{"formula": "H–Si(100)(2×1) with one Si–H bond per dimer atom", "case": "band of the bend of CH bonded to two C and Hf (mixed with the rock of CH3 bonded to N; the 3rd highest in wavenumber of 6 such; 2 modes per cell) at the reacting site after the step Si-H* + HfCp(NMe2)3 → Si-Hf(C5H5)(NMe2)2* + HNMe2, 1.2 nm² cell", "xc": "PBEsol", "remark": "the product may have lower forms", "intensity-weighted average harmonic wavenumber [1/cm]": 1035}
{"formula": "α-cristobalite SiO2(101) with 4.9 single silanols per nm²", "case": "band of the wag of CH2 bonded to C and Si (one mode per cell) at the reacting site after the step O-H* + Si(nPr)Cl3 → O-Si(nPr)Cl2* + HCl, 1.6 nm² cell", "xc": "r2SCAN+rVV10", "remark": "such values missed their lab check in r2SCAN+rVV10; the product may have lower forms", "vibrational frequency in the harmonic approximation [1/cm]": 1223}